{"compound": "rutile SnO2", "space_group": "P42/mnm", "system": "cobalt-on-tin substitution, charge -1, spin 2, about D2h symmetry, nucleus: Sn with 6 O at 2.04 to 2.09 Å, 3.15 Å from the atom with the most spin, mean of 2 alike", "method": "r2SCAN on HSE06 geometries", "integrated spin magnetization in the atom's Voronoi volume [electrons]": -0.001}
{"compound": "4H-SiC", "system": "sulfur-on-carbon substitution next to an oxygen-on-carbon substitution, 4H polytype, charge +1, spin 1/2, on the hexagonal site of C and the hexagonal site of C, about C1 symmetry, nucleus: Si with 1 O at 1.77 Å and 3 C at 1.84 to 1.88 Å, 3.22 Å from the atom with the most spin", "method": "HSE", "remark": "probably depends on the cell's size; sensitive to the k-mesh", "integrated spin magnetization in the atom's Voronoi volume [electrons]": 0.013, "spin-up minus spin-down s occupation in the atom's PAW sphere [electrons]": 0.006, "p-orbital spin population in the atom's PAW sphere [electrons]": 0.004}
{"compound": "alpha-Al2O3", "space_group": "R-3c", "system": "Y on Al's site next to interstitial O, charge -1, spin 1/2, about C1 symmetry, nucleus: Y with 7 O at 2.09 to 2.30 Å, part of the defect, 3.87 Å from the atom with the most spin", "method": "r2SCAN on HSE06 geometries", "remark": "this charge is never the stable one", "integrated spin magnetization in the atom's Voronoi volume [electrons]": 0.013}
{"compound": "monoclinic HfO2", "space_group": "P21/c", "system": "Sn on Hf's site next to W on Hf's site, charge +1, spin 1/2, about C1 symmetry, nucleus: Hf with 7 O at 2.03 to 2.24 Å, 3.29 Å from the atom with the most spin", "method": "r2SCAN on HSE06 geometries", "integrated spin magnetization in the atom's Voronoi volume [electrons]": 0.001}
{"compound": "wurtzite GaN", "system": "zinc-on-gallium substitution next to a magnesium-on-gallium substitution, charge 0, spin 1, about Cs symmetry, nucleus: Ga with 4 N at 1.94 to 1.95 Å, 4.91 Å from the atom with the most spin, mean of 2 alike", "method": "PBEsol on HSE06 geometries", "remark": "probably depends on the cell's size; not a gapped ground state in this method", "integrated spin magnetization in the atom's Voronoi volume [electrons]": 0.003}
{"compound": "zinc-blende Si0.5Ge0.5", "system": "vacancy on the silicon sublattice next to a tin-on-germanium substitution, an ordered alloy, charge -1, spin 1/2, about Cs symmetry, nucleus: Ge with 3 Si at 2.39 to 2.45 Å and 1 Sn at 3.02 Å, with the most spin, mean of 2 alike", "method": "PBEsol on HSE06 geometries", "remark": "sensitive to the k-mesh", "integrated spin magnetization in the atom's Voronoi volume [electrons]": 0.117}
{"compound": "cubic Y2O3", "system": "germanium-on-yttrium substitution next to a fluorine-on-oxygen substitution, charge -1, spin 1/2, on the Y site with 6 O at a mean 2.28 Å, about C1 symmetry, nucleus: Y with 6 O at 2.28 to 2.32 Å, 3.29 Å from the atom with the most spin", "method": "HSE", "integrated spin magnetization in the atom's Voronoi volume [electrons]": 0.051, "spin-up minus spin-down s occupation in the atom's PAW sphere [electrons]": 0.001, "p-orbital spin population in the atom's PAW sphere [electrons]": 0.005, "atomic d spin population ρd (PAW sphere) [electrons]": 0.034, "f-orbital spin population in the atom's PAW sphere [electrons]": 0.003}
{"compound": "ordered Hf0.5Zr0.5O2", "space_group": "Pc", "system": "lanthanum-on-zirconium substitution next to a lanthanum-on-hafnium substitution, polar orthorhombic phase, Hf and Zr in alternate (001) planes, charge -1, spin 1/2, about C1 symmetry, nucleus: Hf with 7 O at 2.11 to 2.15 Å, 2.14 Å from the atom with the most spin", "method": "HSE", "remark": "this charge is never the stable one; the defect's images may have set the spin's place", "integrated spin magnetization in the atom's Voronoi volume [electrons]": -0.007, "p-orbital spin population in the atom's PAW sphere [electrons]": -0.001, "atomic d spin population ρd (PAW sphere) [electrons]": -0.007}
{"compound": "alpha-quartz SiO2", "space_group": "P3221", "system": "Cd on Si's site, charge +1, spin 3/2, about C1 symmetry, nucleus: Si with 4 O at 1.60 to 1.67 Å, 1.67 Å from the atom with the most spin", "method": "PBEsol on HSE06 geometries", "remark": "a lower, rearranged state exists", "integrated spin magnetization in the atom's Voronoi volume [electrons]": 0.002}
{"compound": "hexagonal La2O3", "system": "cobalt-on-lanthanum substitution, charge +3, spin 5/2, about Cs symmetry, nucleus: La with 7 O at 2.34 to 2.72 Å, 3.99 Å from the atom with the most spin, mean of 2 alike", "method": "DD-PBE0 on HSE06 geometries", "remark": "a lower, rearranged state exists", "integrated spin magnetization in the atom's Voronoi volume [electrons]": 0.005}
{"compound": "diamond (C)", "system": "cobalt at a substitutional site, charge 0, spin 1/2, about C2v symmetry, nucleus: C with 4 C at 1.53 to 1.55 Å, 3.84 Å from the atom with the most spin, mean of 4 alike", "method": "r2SCAN on HSE06 geometries", "integrated spin magnetization in the atom's Voronoi volume [electrons]": 0.008}
{"compound": "monoclinic ZrO2", "system": "hydrogen interstitial defect next to a tantalum-on-zirconium substitution, charge +1, spin 1/2, about C1 symmetry, nucleus: Zr with 7 O at 2.05 to 2.25 Å, 3.4 Å from the atom with the most spin", "method": "r2SCAN on HSE06 geometries", "remark": "this charge is never the stable one", "integrated spin magnetization in the atom's Voronoi volume [electrons]": 0.023}